Computed values

MACE-MPA-0 (machine-learned potential) predicts that Ge2Pb3C3Sn2 (P3m1) has a formation energy of 0.82 eV atom⁻¹.
DFT-PBE predicts that C₂CoFe (Pmc2₁, no. 26) has a cell volume per atom of 8.2 A^3/atom.
Stillinger-Weber (force field) predicts that CdHg₂S₄Zn (Amm2, no. 38) ((100) plane strained biaxially by +1.5%) has a strain energy of 4.017 meV/atom and a mean in-plane stress (negative in compression) of 1.774 GPa.
LAK predicts that NaH2P3O9 (P-1) has a calculated Eg (direct) of 6.519 eV.
DFT-PBEsol gives GeSSeSn (Pm, no. 6) (+2% equibiaxial strain in (001), other strain components zero) a conduction-band effective mass of 0.37 mₑ.
DFT-PBEsol gives molybdenum mononitride (P6₃/mmc, no. 194) ((101̄0) plane strained biaxially by +1.6%) an electronic density of states near the Fermi level (within about 0.2 eV) of 0.420 states/eV per atom.
PBE+D4 predicts that In2AlN2As (P3m1) has a cell volume per atom of 17.2 A^3/atom.
RPBE predicts that Ca2CuNiO6 (P4/mmm) has a calculated VBM–CBM gap of 0.00 eV.